Calculated properties

| crystal | method | remark | result |
|---|---|---|---|
| Ba$_{2}$CaWO$_{6}$ (112)/ZnTe (110) stack | r2SCAN+rVV10 | - | W$_{sep}$ 0.766 J/m²; minimum distance across the interface d$_{min}$ 1.90 angstrom; interface dipole -0.955 eV |
| Ag (110)/CuInS$_{2}$ (101) stack, lattice match 3 | r2SCAN+rVV10 | this method failed a lab check: work of separation | W$_{sep}$ 1.25 J/m² |
| Pm-3m ThRh3(100) on P4/nmm Ta2Se(001) | r2SCAN+rVV10 | - | W$_{sep}$ 1.71 J/m²; minimum distance across the interface d$_{min}$ 2.35 angstrom; contact potential difference Φ(ThRh$_{3}$) − Φ(Ta$_{2}$Se) 0.977 eV |
| V$_{3}$B$_{4}$ (001)/Au (111) stack | r2SCAN+rVV10 | - | W$_{sep}$ 3.46 J/m²; minimum distance across the interface d$_{min}$ 2.58 angstrom; contact potential difference Φ(V$_{3}$B$_{4}$) − Φ(Au) -1.14 eV |
| Nb (110)/InPO$_{4}$ (112) stack | r2SCAN+rVV10 | this method failed a lab check: work of separation | W$_{sep}$ 2.34 J/m² |
| LaLuO$_{3}$ (111)/AlN (10$\bar{1}$0) stack | r2SCAN+rVV10 | - | W$_{sep}$ 2.28 J/m²; minimum distance across the interface d$_{min}$ 1.75 angstrom; interface dipole -1.74 eV |
| SrMg (100)/TiN (100) stack | r2SCAN+rVV10 | - | W$_{sep}$ 1.52 J/m²; minimum distance across the interface d$_{min}$ 2.10 angstrom; contact potential difference Φ(SrMg) − Φ(TiN) 0.691 eV |
| Ti$_{2}$C (111)/cubic ZrO$_{2}$ (111) stack | r2SCAN+rVV10 | this method failed a lab check: work of separation | W$_{sep}$ 3.33 J/m² |
| LiCl (100)/SrSnO$_{3}$ (101) stack, lattice match 2 | r2SCAN+rVV10 | - | W$_{sep}$ 0.818 J/m²; minimum distance across the interface d$_{min}$ 1.89 angstrom; interface dipole -0.0926 eV |
| NaF (100)/GaSb (110) stack | r2SCAN+rVV10 | - | W$_{sep}$ 0.161 J/m²; minimum distance across the interface d$_{min}$ 3.21 angstrom; interface dipole -0.116 eV |
| Ca$_{2}$Si (001)/TaON (100) stack | r2SCAN+rVV10 | - | W$_{sep}$ 1.41 J/m²; minimum distance across the interface d$_{min}$ 1.79 angstrom; interface dipole -2.91 eV |
| VN (100)/Ti$_{2}$N (210) stack | r2SCAN+rVV10 | - | W$_{sep}$ 3.91 J/m²; minimum distance across the interface d$_{min}$ 1.98 angstrom; contact potential difference Φ(VN) − Φ(Ti$_{2}$N) -0.295 eV |
| Pnma HfSi(210) on Fddd TiGe2(111) | r2SCAN+rVV10 | - | W$_{sep}$ 2.35 J/m²; minimum distance across the interface d$_{min}$ 2.49 angstrom; contact potential difference Φ(HfSi) − Φ(TiGe$_{2}$) -0.280 eV |
| P-6m2 MoP(10-10) on P42/mnm FeF2(001) | r2SCAN+rVV10 | this method failed a lab check: work of separation | W$_{sep}$ 1.52 J/m² |
| KHoS$_{2}$ (10$\bar{1}$4)/InP (110) stack | r2SCAN+rVV10 | - | W$_{sep}$ 0.589 J/m²; minimum distance across the interface d$_{min}$ 2.64 angstrom; interface dipole -1.13 eV |
| VB$_{2}$ (10$\bar{1}$1)/Bi$_{2}$Te$_{2}$Se (0001) stack | r2SCAN+rVV10 | this method failed a lab check: work of separation | W$_{sep}$ 0.554 J/m² |
| P-3m1 SrZn2As2(0001) on P63/m Sr3GaN3(0001) | r2SCAN+rVV10 | - | W$_{sep}$ 1.86 J/m²; minimum distance across the interface d$_{min}$ 2.05 angstrom; interface dipole 2.16 eV |
| Fm-3m Rh(111) on Ia-3 Sc2O3(100) | r2SCAN+rVV10 | this method failed a lab check: work of separation | W$_{sep}$ 1.36 J/m² |
| ScAlN$_{2}$ (110) [wurtzite (10-10)]/CuInSe$_{2}$ (110) stack | r2SCAN+rVV10 | - | W$_{sep}$ 1.29 J/m²; minimum distance across the interface d$_{min}$ 1.86 angstrom; interface dipole -1.41 eV |
| Mo$_{2}$GaC (0001)/K$_{2}$PtS$_{2}$ (011) stack | r2SCAN+rVV10 | this method failed a lab check: work of separation | W$_{sep}$ 1.29 J/m² |
| Sc$_{4}$C$_{3}$ (100)/Ca$_{2}$ZnN$_{2}$ (001) stack | r2SCAN+rVV10 | - | W$_{sep}$ 1.85 J/m²; minimum distance across the interface d$_{min}$ 2.05 angstrom; interface dipole 1.96 eV |
| ZnO (10$\bar{1}$0)/Si$_{2}$N$_{2}$O (110) stack | r2SCAN+rVV10 | - | W$_{sep}$ 2.00 J/m²; minimum distance across the interface d$_{min}$ 1.65 angstrom; interface dipole -0.331 eV |
| Ta$_{4}$AlC$_{3}$ (0001)/TiC (100) stack, lattice match 2 | r2SCAN+rVV10 | - | W$_{sep}$ 3.81 J/m²; minimum distance across the interface d$_{min}$ 2.23 angstrom; contact potential difference Φ(Ta$_{4}$AlC$_{3}$) − Φ(TiC) 0.281 eV |
| Ag (111)/Ta$_{2}$Se (001) stack | r2SCAN+rVV10 | - | W$_{sep}$ 0.790 J/m²; minimum distance across the interface d$_{min}$ 2.87 angstrom; contact potential difference Φ(Ag) − Φ(Ta$_{2}$Se) 0.924 eV |
| MgS (100)/Ba$_{2}$ZnBi$_{2}$ (010) stack | r2SCAN+rVV10 | - | W$_{sep}$ 0.464 J/m²; minimum distance across the interface d$_{min}$ 3.09 angstrom; interface dipole 0.659 eV |
| hexagonal NbN (10$\bar{1}$0)/Ba$_{5}$Nb$_{4}$O$_{15}$ (0001) stack | r2SCAN+rVV10 | this method failed a lab check: work of separation | W$_{sep}$ 0.452 J/m² |
| MoSi$_{2}$ (110)/Cu$_{3}$Au (111) stack | r2SCAN+rVV10 | - | W$_{sep}$ 3.05 J/m²; minimum distance across the interface d$_{min}$ 2.53 angstrom; contact potential difference Φ(MoSi$_{2}$) − Φ(Cu$_{3}$Au) -0.792 eV |
| F-43m GaP(110) on C2/m MgV2O6(001) | r2SCAN+rVV10 | - | W$_{sep}$ 0.586 J/m²; minimum distance across the interface d$_{min}$ 1.95 angstrom; interface dipole 0.122 eV |
| SrTl (100)/BaH$_{2}$ (100) stack | r2SCAN+rVV10 | this method failed a lab check: work of separation | W$_{sep}$ 0.954 J/m² |
| Mg (0001)/ZrN (100) stack | r2SCAN+rVV10 | - | W$_{sep}$ 1.25 J/m²; minimum distance across the interface d$_{min}$ 2.31 angstrom; contact potential difference Φ(Mg) − Φ(ZrN) 1.72 eV |
| Pm-3m ScPd3(111) on P63/mmc Mg(0001) | r2SCAN+rVV10 | - | W$_{sep}$ 2.71 J/m²; minimum distance across the interface d$_{min}$ 2.50 angstrom; contact potential difference Φ(ScPd$_{3}$) − Φ(Mg) 0.643 eV |
| In (110)/ThGe (100) stack | r2SCAN+rVV10 | - | W$_{sep}$ 1.40 J/m²; minimum distance across the interface d$_{min}$ 2.91 angstrom; contact potential difference Φ(In) − Φ(ThGe) 0.249 eV |